Calculated properties

gaseous WBr4, 10 Pa in N₂ carrier gas at 100 Pa
functional: unimolecular rate theory on ωB97M-V//PBE0-D3(BJ)
remark: this method missed its lab check on main-group rates
log10 of an upper bound on the total one-step unimolecular decomposition rate in s⁻¹ (100 °C): -24.5
log10 of an upper bound on the total one-step unimolecular decomposition rate in s⁻¹ (200 °C): -16.1
log10 of an upper bound on the total one-step unimolecular decomposition rate in s⁻¹ (300 °C): -10.9
log10 of an upper bound on the total one-step unimolecular decomposition rate in s⁻¹ (400 °C): -7.4
temperature at which an upper bound on the total one-step unimolecular decomposition rate reaches 0.01 s⁻¹: 660 °C

amorphous-phase HfO₂, θ(F) = 6.7 nm⁻², reaction Hf(HCOO)* + F* + HCOOH(g) → Hf(HCOO)2* + HF(g) at a top Hf atom (originally bonded to 5 F and 1 O), in-plane supercell area: 1.19 nm2
functional: r²SCAN+rVV10
remark: not checked against measurements; one patch of a glass that a learned potential made; the surface is metastable, as it has a lower form
reaction energy of the ligand's uptake: -0.61 eV

amorphous Si3N4 with 4.3 NH2 and 4.3 NH per nm², reaction CHO2* + H2O → HCOOH + OH* at a full inhibitor layer of HCOOH (bound by HCOOH + NH2* → CHO2* + NH3; 4.3 per nm²), 1.16 nm² cell
functional: ωB97M-V//r²SCAN+rVV10
remark: r2SCAN+rVV10 missed its lab check on layers' densities and losses; its edge-sharing tetrahedra may be unusually reactive; one patch of a glass that a learned potential made; the slab has a lower form
activation barrier (from the adsorbed state): 0.89 eV
transition-state energy (relative to the separated reactants): 0.35 eV
reaction energy (from the separated reactants to the adsorbed products): -0.23 eV
reaction energy (from the separated reactants to the separated products): -0.07 eV
desorption energy of the gaseous product: 0.16 eV

indium gallium oxide (amorphous, 1 In per 2 Ga), O atom (bonded to 1 In and 2 Ga; 2.65 Å from the defect) at an O vacancy holding one H (charge -1; as H on metal; the missing O was bonded to 2 In and 2 Ga; nearest metals Ga at 1.9 Å, Ga at 2.4 Å, In at 2.5 Å, In at 2.6 Å and In at 2.7 Å)
functional: HSE06 on r²SCAN geometries
remark: such values missed their lab check; a learned potential made the glass; metals trap two of the electrons, and in HSE06 such forms are almost never as stable as charge +1
quadrupole coupling C_Q of ¹⁷O: 5.76 MHz

LaTiGe3 (space group P63/mmc), r2SCAN structure
functional: r²SCAN with spin–orbit coupling + Boltzmann transport with a constant mean free path
remark: the same calculation in r2SCAN missed its lab check
apparent carrier density from the size of the mean Hall coefficient at 295 K: 1.05 ×10²² cm⁻³
Hall mobility at 295 K per nm of mean free path: 1.76 cm²/(V s)

originally bare AlN(101̄0) in which 1.1 N per nm² were replaced by 3 Br apiece, in-plane supercell area: 0.93 nm2
functional: HSE06//r²SCAN+rVV10
shift of the vacuum level from the unmodified surface (against the potential deep in the slab): 1.07 eV

exchange reaction PtF₆(g) + AlH₃(g) → PtHF₅(g) + AlH₂F(g)
functional: ωB97M-V//ωB97X-D3(BJ)
remark: not checked against measurements; a species has a lower, rearranged form; strong spin-orbit coupling is left out
reaction enthalpy at 298 K: -298.1 kJ/mol
Gibbs energy of reaction at 100 °C and 1 bar: -318.1 kJ/mol
Gibbs energy of reaction at 200 °C and 1 bar: -323.3 kJ/mol
Gibbs energy of reaction at 300 °C and 1 bar: -328.4 kJ/mol
Gibbs energy of reaction at 400 °C and 1 bar: -333.5 kJ/mol

gaseous Ni(OMe)2, name: dimethoxonickel
functional: ωB97M-V//ωB97X-D3(BJ)
ground-state spin multiplicity: 3

gas-phase adduct of Ru(CO)₃ with NH₃ preceding oxidative addition to form RuH(NH₂)(CO)₃, spin singlet
functional: ωB97X-D3(BJ)
entropy at 298 K and 1 bar relative to the separated reactants: -143.1 J/(mol K)
total Hirshfeld charge on the first reactant's atoms: -0.25 e

amorphous Al2O3 with 7.2 OH per nm², reaction O-H* + SiH3Me → O-SiH2Me* + H2 (SiH3Me = methylsilane), 1.11 nm² cell
functional: ωB97M-V//r²SCAN+rVV10
remark: not checked against measurements; one patch of a glass that a learned potential made; other bonds change too; the slab has a lower form
reaction energy (from the separated reactants to the adsorbed products): -0.83 eV
reaction energy (from the separated reactants to the separated products): -0.69 eV
desorption energy of the gaseous product: 0.14 eV

RuCp2 adsorbed on Ru(10-11)
functional: r²SCAN+rVV10//rev-vdW-DF2
remark: the same calculation in rev-vdW-DF2 missed its lab check
adsorption energy (negative if bound): -1.66 eV
formation energy (against Ru(s), CH4(g) and H2(g)): 11.70 eV

gas-phase dissociation GeH2(OMe2)⁻ (in loosely held pieces) → GeH(OMe2) + H⁻
functional: ωB97M-V//ωB97X-D3(BJ)
remark: not checked against measurements
dissociation energy at 0 K: 2.80 eV